DFT results

r²SCAN+U gives monoclinic CrCO3 in C2/c a computed least direct gap of 1.96 eV.